{"compound": "Fe3MnPtNi7", "space_group": "Pmmm", "method": "r2SCAN+rVV10", "formation enthalpy [eV/atom]": -0.18}